Computed values

| Formula | Case | Method | Remark | Result |
|---|---|---|---|---|
| reaction SiH2I2* → SiH2I* + I* on Si-terminated CoSi2(111) precovered with 2.7 Me-amd per nm² | 1.49 nm² cell, Me-amd: N,N'-dimethylacetamidinate | harmonic transition-state theory on optB88-vdW//rev-vdW-DF2 | the same calculation in rev-vdW-DF2 missed its lab check on clean surfaces' barriers; the layer has a lower arrangement that the search missed; the barrier may be too low, as DFT didn't follow the whole path | log10 of the forward rate constant in s⁻¹ (200 °C) 9.5; log10 of the forward rate constant in s⁻¹ (300 °C) 10.0; log10 of the forward rate constant in s⁻¹ (400 °C) 10.3; log10 of the reaction probability per collision from the gas (300 °C, if the layer doesn't block it) 0.0 |
| the reaction cyclo[C(CH3)CH(O)CHCCH]* + O* → cyclo[C(CH3)CCCHCH(O)]* + OH* on Ir(100) | - | harmonic transition-state theory on optB88-vdW//rev-vdW-DF2 | the same calculation in rev-vdW-DF2 missed its lab check on barriers | log10 of the forward rate constant in s⁻¹ (200 °C, per site at unit coverages) -0.8; log10 of the forward rate constant in s⁻¹ (300 °C, per site at unit coverages) 1.6; log10 of the forward rate constant in s⁻¹ (400 °C, per site at unit coverages) 3.3; log10 of the backward rate constant in s⁻¹ (300 °C, per site at unit coverages) 1.0 |
| decomposition of adsorbed NbCl₅ to adsorbed NbCl₄ and adsorbed Cl on silicon-terminated NbSi₂(101̄2) with 13.7 preadsorbed silicon atoms per square nanometer | 1.53 nm² cell | harmonic transition-state theory on r2SCAN+rVV10//rev-vdW-DF2 | the same calculation in rev-vdW-DF2 missed its lab check on clean surfaces' barriers; a ligand has nearly left the adsorbed molecule; the layer has a lower arrangement that the search missed; the surface itself rearranges; may be too fast, as any rise to the separated fragments isn't counted | log10 of the forward rate constant in s⁻¹ (200 °C) 9.8; log10 of the forward rate constant in s⁻¹ (300 °C) 10.3; log10 of the forward rate constant in s⁻¹ (400 °C) 10.6 |
| reaction SiH3CH3* → CH3* + SiH3* on Co/Si-terminated CoSi(100) precovered with 1.9 (EtCp) per nm² | 1.56 nm² cell | harmonic transition-state theory on rev-vdW-DF2 | this method missed its lab check on clean surfaces' barriers; it may split as it lands | log10 of the forward rate constant in s⁻¹ (200 °C) 2.2; log10 of the forward rate constant in s⁻¹ (300 °C) 3.9; log10 of the forward rate constant in s⁻¹ (400 °C) 5.1 |
| SiH₂I₂(ads) → SiH₂I(ads) + I(ads) on Si-terminated Mo₃Si(110), N(CH₃)₂-precovered at 3.7 nm⁻² | 1.35 nm² cell | harmonic transition-state theory on rev-vdW-DF2 | this method missed its lab check on clean surfaces' barriers; the layer rearranges into a higher form than its reference, and a lower one may exist; the search may have missed a lower arrangement of the layer | log10 of the forward rate constant in s⁻¹ (200 °C) 11.4; log10 of the forward rate constant in s⁻¹ (300 °C) 11.6; log10 of the forward rate constant in s⁻¹ (400 °C) 11.7; log10 of the backward rate constant in s⁻¹ (300 °C, per site at unit coverages) 7.0 |
| reaction CuCl* + Al* → AlCl* + Cu* on Al/Cu-terminated η2-CuAl(001) (axes b < c < a) | - | harmonic transition-state theory on r2SCAN+rVV10//rev-vdW-DF2 | the same calculation in rev-vdW-DF2 missed its lab check on barriers; the saddle is only one stage's, and another may be higher; DFT didn't follow the whole path | log10 of the forward rate constant in s⁻¹ (200 °C, per site at unit coverages) 5.2; log10 of the forward rate constant in s⁻¹ (300 °C, per site at unit coverages) 6.6; log10 of the forward rate constant in s⁻¹ (400 °C, per site at unit coverages) 7.5; log10 of the backward rate constant in s⁻¹ (300 °C, per site at unit coverages) 10.7 |
| decomposition of adsorbed MoO(OH)I₂ to adsorbed MoOI₂ and adsorbed OH on the Mo(111) surface | - | harmonic transition-state theory on RPBE//rev-vdW-DF2 | - | log10 of the forward rate constant in s⁻¹ (200 °C) 11.6; log10 of the forward rate constant in s⁻¹ (300 °C) 11.9; log10 of the forward rate constant in s⁻¹ (400 °C) 12.2 |
| cleavage of HI* to H* + I* on Rh(111) with a preadsorbed F adlayer of areal density 11.9 nm⁻² | 1.01 nm² cell | harmonic transition-state theory on RPBE//rev-vdW-DF2 | an adsorbed state may be short-lived; no saddle, as the path falls straight to the products; the reactant is unbound in this method, so this means little | log10 of the forward rate constant in s⁻¹ (200 °C) 12.1; log10 of the forward rate constant in s⁻¹ (300 °C) 12.1; log10 of the forward rate constant in s⁻¹ (400 °C) 12.0 |